Calculated properties

[PET-OMat-S (machine-learned potential)] Li4ReWS6 [R32], 2 + 2 superlattice: formation energy = -0.76 eV per atom
[HSE06] manganese monoboride [I4_1/amd]: computed band gap = 0.00 eV; vs observed: MnB (Pnma): band gap = 0 eV (a metal, no gap)
[PET-OMAD-S (machine-learned potential)] Zr2PdAuGa2 [P-3m1], 2 + 2 superlattice: volume = 17.3 Å³ per atom
[MACE-MPA-0 (machine-learned potential)] In3Ga3As2Sb4 [C222], 1 + 1 superlattice: bulk modulus = 49 GPa
[mBEEF] La2Ce2Au3Ga [Pmm2], 1 + 1 superlattice: density of states within about 0.4 eV of the Fermi level = 1.193 states/eV per atom, spin polarisation near the Fermi level = 39.52 %, largest spin moment on one atom = 1.107 μB
[GGA-PBEsol] Nb2Fe [I4/mmm]: volume = 15.2 Å³ per atom
[r²SCAN] Sc6Ru4FeCo [P4/mmm], 1 + 1 superlattice (remark: doubtful): density of states within about 0.4 eV of the Fermi level = 0.704 states/eV per atom
[HSE06] Ba2La4FeCo [R3m], 1 + 1 superlattice: density of states within about 0.4 eV of the Fermi level = 0.863 states/eV per atom
[r²SCAN+SOC] CaAuZn [Pnma] (remark: doubtful: it includes the strain energy of another functional's geometry): formation energy = -0.68 eV per atom
[PET-MAD-S 1.6 (machine-learned potential)] Ca2MgBeSb2H2 [P3m1], 2 + 2 superlattice: formation energy = -0.64 eV per atom
[r²SCAN] Sn2Pb2SSeTe2 [R3m], 2 + 2 superlattice: hole mass (harmonic mean over directions) = 0.113 m_e
[r²SCAN] Ba2ZrPbO6 [C2/m]: electron effective mass = 0.37 electron masses